DFT (r2SCAN) predicts that near-interface Si_In in an a-HfO2/a-In3GaZn2O8 stack (distance to interface 2 = 0.4 Å, in a-In3GaZn2O8, O coordination number 6) (remark: one site in one model; shallow levels aren't counted; includes a wider rearrangement of the stack) has a thermodynamically stable charge state for all Fermi levels in the gap of amorphous In3GaZn2O8 of 1 e.
TASK gives In on Al's site near the interface of amorphous Al2O3 on amorphous In3GaZn2O8 (0.3 Å into the amorphous Al2O3 from interface 1, at a site bonded to 4 O) (remark: one site in one model; shallow levels aren't counted) a thermodynamically stable charge state for all Fermi levels in the gap of amorphous In3GaZn2O8 of 0.00 e.